Simulation summary

* ZB InP, P-on-In antisite next to a Sn-for-In substitution (PIn–SnIn), in its lowest form at each charge: DD-r2SCAN (remark: the pair may not be bound) Ω$_{rel}$ for q = +2 with E$_F$ at the valence-band maximum -7.1 Å3, relaxation volume in charge state +2 with the Fermi level at the conduction band minimum 21.0 Å3, min. slope of formation energy vs. (001) biaxial tensile strain across orientational variants of the defect, q = +2, E$_F$ = VBM 13 meV/%, (dE_f/dε_∥)_max over orientations, (001) biaxial strain, tension positive, q = +2, E$_F$ = E$_{VBM}$ 36 meV/%, rate of change of the formation energy with uniaxial-stress tensile strain along [110], q = +2, Fermi energy at the valence band edge, lowest value over orientations -32 meV/%, maximum strain derivative of the defect formation energy over orientations, uniaxial tension along [110], charge state +2, Fermi level at the VBM 47 meV/%
* bare α-Al2O3(0001), recoil ejection of Al from the surface, kick 50° from the outward normal at a random open azimuth to the Al atom, which has 3 Al-O bonds to the surface and is outermost, 1.37 nm² cell at 0 K, one trajectory after a recoil of 24.06 eV: r2SCAN molecular dynamics E$_⊥$(Al) at t = 6.42 fs 10.14 eV, E$_⊥$(Al) at t = 11.98 fs 9.54 eV, E$_⊥$(Al) at t = 18.84 fs 6.81 eV, E$_⊥$(Al) at t = 26.41 fs 5.22 eV, E$_⊥$(Al) at t = 35.58 fs 3.84 eV, E$_⊥$(Al) at t = 45.47 fs 2.82 eV